* Cu4Sr2Zn5 (C2/m): r2SCAN meta-GGA enthalpy of formation -0.1 eV/atom
* PdGaSb (P42/mmc): r2SCAN meta-GGA enthalpy of formation -0.3 eV/atom
* Au4Ba2BiSb3 (P-4m2): r2SCAN+rVV10 enthalpy of formation -0.6 eV/atom
* CdCl6InPu (P-31c): r2SCAN+rVV10 enthalpy of formation -1.8 eV/atom
* Ag2LaSi2 (P4/nmm): r2SCAN meta-GGA enthalpy of formation -0.4 eV/atom
* Co3Ga4Ni (P4/mmm): r2SCAN meta-GGA enthalpy of formation -0.2 eV/atom
* La4PdZn3 (P4/mmm): r2SCAN meta-GGA enthalpy of formation -0.4 eV/atom
* K8P4Sn (Fd-3m): r2SCAN+rVV10 enthalpy of formation -0.5 eV/atom
* La5Sr (P4/mmm): r2SCAN meta-GGA enthalpy of formation 0.0 eV/atom
* CsFeO7P2 (P21/c): r2SCAN+U enthalpy of formation -2.4 eV/atom
* H4N12P6Pb (Fmm2): r2SCAN meta-GGA enthalpy of formation -0.5 eV/atom
* AuGeSr (P-6m2): r2SCAN meta-GGA enthalpy of formation -0.7 eV/atom
* Al2Sr3Zn9 (Immm): r2SCAN meta-GGA enthalpy of formation -0.2 eV/atom
* Al4CaTe7 (Pmn21): r2SCAN+rVV10 enthalpy of formation -0.7 eV/atom
* Ac2BiNiO6 (C2/m): r2SCAN+U enthalpy of formation -2.5 eV/atom
* Ge2La6S14V (P3): r2SCAN meta-GGA enthalpy of formation -1.9 eV/atom
* IrNiSn2 (P-3m1): r2SCAN meta-GGA enthalpy of formation -0.2 eV/atom
* Na8As2Se (C2/m): r2SCAN+rVV10 enthalpy of formation -0.7 eV/atom
* InCrVCl6 (P312): r2SCAN+U+rVV10 enthalpy of formation -1.4 eV/atom
* Au2BiInSn (C2/m): r2SCAN+rVV10 enthalpy of formation -0.1 eV/atom
* C14H16FN5O3 (P-1): r2SCAN+rVV10 enthalpy of formation -0.2 eV/atom
* TiZn7 (Fm-3m): r2SCAN meta-GGA enthalpy of formation -0.1 eV/atom
* Cl6NaPuSr (P-31c): r2SCAN+rVV10 enthalpy of formation -2.5 eV/atom
* BaN4ThW (P21/m): r2SCAN meta-GGA enthalpy of formation -1.3 eV/atom